When tetragonal Cs2 Hg3 Te4 in P4₂/mcm is calculated with r2SCAN+rVV10, the magnetic moment per atom is 0.00 Bohr magnetons per atom. When tetragonal As1 Be2 Cu1 S1 in P4/nmm is calculated with r2SCAN+rVV10, the magnetic moment per atom is 0.00 Bohr magnetons per atom. When orthorhombic Ba1 N2 Si1 in Cmce is calculated with PBEsol, quasi-harmonic to first order, the average linear thermal expansion coefficient at room temperature (PBEsol) is 8.5 ppm/°C, the mean linear CTE (300–1000 K, PBEsol) is 9.7 ppm/°C, the thermodynamic Gruneisen parameter γth from PBEsol at room temperature is 1.26 and the isochoric thermal pressure coefficient at room temperature calculated with the PBEsol functional is 2.47 MPa/K. When rammelsbergite (nickel diarsenide) is calculated with DFT-PBE, the elastic shear modulus is 53 GPa and the tensile modulus is 139 GPa. We ran DFT-r2SCAN on monoclinic La2 Mn2 N1 O5 in C2 and found that its mass density is 6.90 g/cm³, its formation energy ΔEcp relative to the most competing phases is 49 meV/atom, its cohesive energy of the solid is 5.98 eV per atom and its electronic density of states at the Fermi level N(EF) is 0.08 per eV per atom. We ran DFT-r2SCAN on monoclinic Ge8 Si1 Sn1 in Cm (without spin polarization) and found that its mean atomic volume is 23.6 Å³ per atom. We ran DFT-r2SCAN on La5Pb3I in P63/mcm and found that its mass density is 7.89 g/cm³, its formation energy ΔEcp relative to the most competing phases is -12 meV/atom, its cohesive energy of the solid is 4.22 eV per atom and its electronic density of states at the Fermi level N(EF) is 0.43 per eV per atom. We ran r2SCAN+U on trigonal O3 P1 V1 in P3̄1c and found that its computed Eg is 2.58 eV. When trigonal Fe4 P1 Rh1 in P3̄m1 is calculated with DFT-r2SCAN, the mean atomic volume is 11.9 Å³ per atom. When hexagonal Li1 Pt3 in P6₃/mmc is calculated with DFT-r2SCAN, the heat of formation is -0.39 eV per atom. When trigonal Ca1 F6 In1 Li1 in P3̄1c is calculated with DFT-r2SCAN, the mean atomic volume is 13.2 Å³ per atom. When monoclinic Ca1 N4 Si2 Sr1 in P2₁ is calculated with DFT-HSE06, the computed direct band gap is 5.14 eV. When hexagonal B2 La1 Ru3 in P6/mmm (compare: mixture) is calculated with LDA against the same mixture, the energy above the competing phase assemblage in the local-density approximation is 0.0 meV/atom. We ran DFT-PBE on tetragonal B2 Cr1 Ir5 Sc2 in P4/mbm and found that its heat of formation is -0.69 eV per atom. When cubic F8 Li7 Na1 in Fm3̄m is calculated with DFT-HSE06, the heat of formation is -3.00 eV per atom. We ran r2SCAN+rVV10 on trigonal Li1 Nb1 Pt2 S6 in P3m1 and found that its magnetic moment per atom is 0.00 Bohr magnetons per atom. When cubic Au2 Ca1 Gd1 in Fm3̄m is calculated with DFT-r2SCAN, the heat of formation is -0.83 eV per atom. When BaTi2Rh4Ge2 in P4/mmm is calculated with DFT-r2SCAN, the heat of formation is -0.82 eV per atom. When Cs2SiF6 in Fm-3m is calculated with DFT-r2SCAN, the mass density is 3.86 g/cm³, the formation energy ΔEcp relative to the most competing phases is -87 meV/atom and the cohesive energy of the solid is 4.66 eV per atom. When monoclinic Fe6 Mn2 O11 in C2/m is calculated with r2SCAN+rVV10, the maximum on-site magnetic moment is 3.76 μ_B, the magnetization is 0.00 T and the energy gain of the FM state over the most stable alternative spin configuration is -238 meV per magnetic atom. We ran DFT-PBEsol on MnFe3Al2 in Cmmm and found that its magnetic moment per atom is 0.00 Bohr magnetons per atom. We ran r2SCAN+U on rhombohedral B2 Fe1 O6 V1 in R3̄ and found that its heat of formation is -2.42 eV per atom. We ran DFT-r2SCAN on LuFeCo5P4 in Amm2 and found that its magnetic moment per atom is 0.26 Bohr magnetons per atom. When orthorhombic Al1 Li3 O5 Si1 in Pna2₁ is calculated with DFT-r2SCAN, the heat of formation is -2.78 eV per atom.